[transition-state theory on r2SCAN+rVV10] amorphous Si3N4, surface groups: 4.3 NH2/nm² + 4.3 NH/nm², reaction NH2* + ethanedithiol → C2H5S2* + NH3 (ethanedithiol = 1,2-ethanedithiol), 1.16 nm² supercell, gas pressure 10 Pa (remark: not checked against measurements; its edge-sharing tetrahedra may be unusually reactive; one patch of a glass that a learned potential made; the slab has a lower form): activation energy from the local Arrhenius slope for gaseous product desorption at 250 °C = 0.41 eV, log10(ν_des / s⁻¹) of the gaseous product at 250 °C = 14.8, log10 of the desorption rate constant of the gaseous product in s⁻¹ at 250 °C = 10.9
[transition-state theory on r2SCAN+rVV10] TiN(100) (clean surface), reaction C4H7O2* → C3H7* + CO2 at a full inhibitor layer of butanoic acid (bound by nPrCOOH → C4H7O2* + ½ H2; 5.6 per nm²), A = 1.78 nm² per cell (remark: this method missed its lab check on layers' densities and losses; with estimated vibrations): activation energy from the local Arrhenius slope for gaseous product desorption at 250 °C = 0.44 eV, log10(ν_des / s⁻¹) of the gaseous product at 250 °C = 16.1, log10 of the desorption rate constant of the gaseous product in s⁻¹ at 250 °C = 11.9
[transition-state theory on optB88-vdW//r2SCAN+rVV10] amorphous HfO2 surface with an OH density of 6.7 nm⁻², reaction O-H* + ZnEt2 → O-ZnEt* + C2H6 (ZnEt2 = diethylzinc), 1.19 nm² supercell, gas pressure 10 Pa (remark: not checked against measurements; one patch of a glass that a learned potential made): activation energy from the local Arrhenius slope for gaseous product desorption at 250 °C = 0.19 eV, log10 of the desorption rate constant of the gaseous product in s⁻¹ at 250 °C = 12.8
[transition-state theory on rev-vdW-DF2//r2SCAN+rVV10] amorphous InGaZnO4 surface with an OH density of 6.9 nm⁻², reaction O-H* + Hf(MeCp)2Me(OMe) → O-Hf(MeCp)2Me* + MeOH (Hf(MeCp)2Me(OMe) = methoxo(methyl)bis(methylcyclopentadienyl)hafnium), 1.16 nm² supercell, gas pressure 10 Pa (remark: not checked against measurements; one patch of a glass that a learned potential made; the slab has a lower form; with estimated vibrations): activation energy from the local Arrhenius slope for gaseous product desorption at 250 °C = 0.89 eV, log10 of the desorption rate constant of the gaseous product in s⁻¹ at 250 °C = 8.5